First-principles data

amorphous InGaZnO4 with 6.9 OH per nm², surface Ga atom (bonded to 4 O, and to N of the adsorbate; 2.3 Å below the adsorbate-free surface's top heavy atom) beside intact adsorbed aniline, coverage 0.86 per nm²
functional: HSE06 ΔSCF on r²SCAN+rVV10 geometries
remark: its lab check passed, but had no case like this; one small patch, and a learned potential made the glass; the surface is metastable, as it has a lower form; its calibration, in a metal, may not carry over
core-level Ga 2p3/2 binding energy (from the vacuum level of the adsorbate-free surface, calibrated to one measured line): 1122.35 eV